DFT results

Crystal & Symmetry & Functional & Result \\
\hline
HfZrTi$_{2}$Si$_{4}$ & #6 & PET-OMAD-S (machine-learned potential) & Voigt–Reuss–Hill shear modulus 92.06 GPa; VRH Young's modulus 227.3 GPa \\
CoZnO2 & Cm & rigid-ion Morse (force field) & Voigt–Reuss–Hill shear modulus 35.28 GPa; VRH Young's modulus 97.32 GPa; Poisson's ratio (Hill) 0.379; aggregate compressional wave velocity V$_{P}$ 5.748 km s⁻¹; isotropic aggregate V$_{S}$ 2.536 km s⁻¹; Debye characteristic temperature from elastic data 374.0 K \\